{"formula": "Zr-O bond breaking by HF(aq) in ZrO2 modeled as a Zr(OH)3-OZr(OH)3 cluster", "case": "3 additional explicit H₂O, etchant at 1 mol L⁻¹, path starting with binding of the new group at the metal center", "xc": "ωB97M-V/SMD//B3LYP-D4", "remark": "this method missed its lab check; includes the metal's uptake of water; the metal may hold too few waters; forms with a further bridge, which can be much lower, were left out", "Eel(reactant complex) − Eel(separated reactants) [kJ mol⁻¹]": -149.0, "electronic energy of the Zr–F bond-forming first transition state with respect to the separated reactants [kJ mol⁻¹]": -133.5, "ΔE_elec (separated reactants → INT, bond intact, new metal-bound group other than H2O) [kJ mol⁻¹]": -191.8, "TS2 electronic energy (Zr-O bond breaks, vs. free reactants) [kJ mol⁻¹]": -144.8, "Eel(product complex) − Eel(separated reactants) [kJ mol⁻¹]": -157.2}
{"formula": "Al diffusion along the Cu(111)/N-terminated TiN(111) coincidence interface", "case": "commensurate 4:3 interface supercell, rotated 30°, TiN strained -2.4%/-2.4%", "xc": "PBEsol", "remark": "the same calculation in r2SCAN missed its lab check; an idealized interface", "activation energy for diffusion along [-101] (including any defect formation energy) [eV]": 1.09, "activation energy for diffusion along [1-21] (including any defect formation energy) [eV]": 1.09, "activation energy difference relative to bulk diffusion, along the easiest direction [eV]": -0.89, "Qgb,min − Q_bulk + E_seg [eV]": -1.52}
{"formula": "OH-terminated a-WO3 (4.1 OH/nm²) as a model for tungsten native oxide", "case": "reaction O-[C3H9Si]* + MoO2Cl2 → O-MoOCl2(O[C3H9Si])* at a full inhibitor layer of (dimethylamino)trimethylsilane (bound by SiMe3(NMe2) + H* → SiC3H9* + C2H7N; 2.7 per nm²), lateral cell area: 1.46 nm²", "xc": "ωB97M-V//r2SCAN+rVV10", "remark": "not checked against measurements; one patch of a glass that a learned potential made", "transition-state energy referenced to the reactants at infinite separation [eV]": 1.57, "transition-state energy relative to the adsorbed state [eV]": 2.02, "reaction energy before product desorption, relative to the separated reactants [eV]": 0.03}
{"formula": "zinc monoxide", "case": "vacancy-mediated F diffusion on the O sublattice, path: the lowest for long-range travel within one plane, charge +1", "xc": "r2SCAN", "remark": "not checked against measurements", "E_mig [eV]": 2.36}
{"formula": "O-covered Mo(110) (0.50 ML, threefold sites, 2×1)", "case": "Al atom (bonded to 3 C, and to O of the surface) of intact adsorbed AlMe3, θ = 0.89 nm⁻²", "xc": "r2SCAN on r2SCAN+rVV10 geometries", "remark": "at best metastable, as a reacted form is lower", "Al Bader charge (ground state) [e]": 2.33, "q_Bader(Al) with the core hole (hole charge included) [e]": 2.42, "Bader electrons gained by the adsorbate upon core-hole creation (overestimates the charge transfer)": 0.43}
{"formula": "H-covered Si(001)-2×1, with its top layer of Ge", "case": "reaction H* + H* → H2(g) (recombinative desorption; both atoms leave one Ge atom) with both atoms from the first of two neighbouring top atoms that aren't dimerised (GeH-H and GeH-H), 2.36 nm² slab cell", "xc": "rev-vdW-DF2//r2SCAN+rVV10", "remark": "not checked against measurements", "energy of reaction to the separated products [eV]": 0.65, "E_rxn, adsorbed final state, no desorption [eV]": 0.90}
{"formula": "gallium mononitride", "case": "Rh_{i}, total magnetization (μB): 1 for q = +2, 2 for q = +1", "xc": "HSE06", "remark": "such values missed their lab check", "0 K emission peak width (FWHM) for capture of a CBM electron by the +2 charge state [eV]": 0.43, "PL FWHM (0 K, hole capture, initial charge +1) [eV]": 0.38}
{"formula": "bare (110) face of tungsten", "case": "reaction MeSO3H → CH3O3S* + H* (by C-H scission; MeSO3H = methanesulfonic acid), cell footprint 1.13 nm², gas pressure set to 10 Pa", "xc": "transition-state theory on rev-vdW-DF2//r2SCAN+rVV10", "remark": "this method missed its lab check on sticking probabilities; a lower path may exist; a lower, reacted state exists; with estimated vibrations", "log10 of the rate constant from the adsorbed state in s⁻¹ at 250 °C": 6.8}
{"formula": "RuAl", "sg": "Pm-3m", "case": "free-standing 1.9 nm thick (110) film, 9 atomic layers, with 7.9 O atoms/nm² adsorbed in an ordered layer on the top face", "xc": "RPBE on rescaled r2SCAN geometries", "remark": "this method missed its lab check on elements' work functions", "average work function of the top and bottom surfaces [eV]": 5.08}
{"formula": "wurtzite Al0.67Sc0.33N co-doped with Zn (4.17% of cation sites) and Hf (4.17% of cation sites)", "case": "zero external stress, random alloy modelled by one Al28Sc16Hf2Zn2N48 SQS", "xc": "r2SCAN+rVV10", "average Bader charge of Al [e]": 2.49, "average Bader charge of Sc [e]": 1.88, "average Bader charge of Hf [e]": 2.32, "average Bader charge of Zn [e]": 1.07, "average Bader charge of N [e]": -2.22}
{"formula": "atomic C adlayer on Ir(111)", "case": "simulation cell of 1.03 nm² in the surface plane", "xc": "optB88-vdW//rev-vdW-DF2", "mean formation energy per adsorbate at 1.0 per nm², against CH4(g) and H2(g) [eV]": 1.46, "mean formation energy per adsorbate at 3.9 per nm², against CH4(g) and H2(g) [eV]": 1.61, "mean formation energy per adsorbate at 5.8 per nm², against CH4(g) and H2(g) [eV]": 1.83, "mean formation energy per adsorbate at 6.8 per nm², against CH4(g) and H2(g) [eV]": 1.93, "mean formation energy per adsorbate at 7.8 per nm², against CH4(g) and H2(g) [eV]": 2.08, "mean formation energy per adsorbate at 9.7 per nm², against CH4(g) and H2(g) [eV]": 2.35}
{"formula": "gaseous MoO2F2", "xc": "PBE0-D3(BJ)", "dipole moment [D]": 0.89, "energy of the highest occupied molecular orbital [eV]": -10.11, "calculated HOMO-LUMO energy gap [eV]": 6.83, "E_ZPE [kJ mol⁻¹]": 29.4, "S°(298 K) [J/(mol K)]": 315, "harmonic wavenumber of the strongest infrared band [1/cm]": 1050}